Computed values

Crystal; Space group; Method; Result
RhCaTlF6; Imma; r²SCAN shifted to the HSE06 gap; "refractive index at long wavelengths 1.61; electronic permittivity 2.60; refractive index at 589 nm 1.64; birefringence at long wavelengths 0.071; birefringence at 589 nm 0.099; Abbe number 29"
SnIrNiMg; F-43m; r²SCAN; "electrons per atom (filled shells, Sn 5p) 3.2; band centre from the Fermi level (filled shells, Sn 5p) -4.55 eV"
CuNi4Si; C2/m; r²SCAN; "permittivity at 633 nm (ε1) -8.9; permittivity at 633 nm (ε2) 16"
Na2ZnO4H4; P2_1/c; r²SCAN; "field gradient Vzz (Zn) -3.74 ×10²¹ V/m²; field gradient's asymmetry (Zn) 0.09; quadrupole coupling size (Zn) 11.0 MHz; highest NQR line (Zn) 3.30 MHz"
VNpNa2O6; C2/m; r²SCAN+U; "mean Bader charge (Na) 0.89 e; mean Bader charge (Np) 2.82 e; mean Bader charge (V) 2.24 e; mean Bader charge (O) -1.14 e"
GaZnPt; P4_2/mmc; r²SCAN; "electrons per atom (filled shells, Ga 4p) 2.3; band centre from the Fermi level (filled shells, Ga 4p) -3.81 eV"
Pd6AuBi3; C2/m; r²SCAN; "electrons per atom (filled shells, Pd 4d) 9.4; band centre from the Fermi level (filled shells, Pd 4d) -2.73 eV; electrons per atom (filled shells, Au 5d) 9.7; band centre from the Fermi level (filled shells, Au 5d) -3.89 eV; electrons per atom (filled shells, Bi 6s) 1.8; band centre from the Fermi level (filled shells, Bi 6s) -11.13 eV"
C2H12ClNNa2O8P2; P2_1/m; r²SCAN+rVV10; mean Bader basin volume (Cl) 35.2 Å³